Calculations on NaCdSb (P63mc) (temperature: 300) with Boltzmann equation in PET-MAD, on a structure that the potential relaxed and DFT didn't yield an isotropic average of the lattice thermal conductivity κ_l at 300 K from MLP-based BTE calculations of 1.66 W m⁻¹ K⁻¹, a κ_ph at 300 K along the most thermally conductive direction, from the BTE using a machine learning potential (MLP) of 1.76 W m⁻¹ K⁻¹, a LTC in the most thermally resistive direction at 300 K from the phonon Boltzmann equation with MLIP force constants of 1.61 W m⁻¹ K⁻¹, a lattice thermal conductivity anisotropy ratio κ_max/κ_min at 300 K (BTE, machine-learned potential) of 1.09, an average lattice thermal conductivity without isotope scattering at 300 K from the Boltzmann transport equation with a machine-learned interatomic potential of 1.67 W m⁻¹ K⁻¹ and a mean relative phonon linewidth at 300 K (BTE, machine-learning potential) of 3.4 %. Calculations on BaMg2CoH8 (P-3m1) with r²SCAN+rVV10 yield a lowest plasma energy ħω_p over all polarisations of 2.75 eV, a solar absorptivity of a planar surface of 67 %, a negative of the ratio of the real to the imaginary part of the permittivity at 633 nm of 0.00, a reflectance (633 nm) of 10 %, a visible light transmittance of a film 10 nm thick of 93 % and a polarization contrast in reflectance at 633 nm of 24 points.